Compound  Space group  Method  Remark  Result  experiment
(101̄0)-oriented hcp cobalt metal surface  -  DFT-r2SCAN  -  work function 4.74 eV  Co (hcp, P63/mmc): work function 5 eV
hexagonal WNb₇Ti₂Te₄Se₁₂  No. 187  DFT-r2SCAN  -  volume 21.8 Å³/atom  -
Ni6O7  P-1  r2SCAN+U  -  density 6.23 g/cm³; energy above competing phases 73 meV/atom; states at Fermi level 0.29 per eV per atom  -
Ti5Co2AgC5  Pmma  DFT-PBEsol  the magnetic order is undecided  net magnetic moment 0.22 μB/atom  -